Calculated properties

PrTiGe (space group P4/nmm) / DFT-r2SCAN (remark: 4f moments left out) / net magnetization 0.00 Bohr magnetons per atom